{"formula": "SiH3Cl on Ru(0001) with one hcp-hollow O per four surface Ru atoms in a (2×2) arrangement", "case": "non-dissociative adsorption, θ = 0.99 nm⁻²", "xc": "r2SCAN+rVV10", "remark": "at best metastable, as a reacted form is lower in r2SCAN+rVV10", "net charge of the adsorbed species by Bader partitioning [e]": 0.06, "work function shift upon adsorption [eV]": -0.73}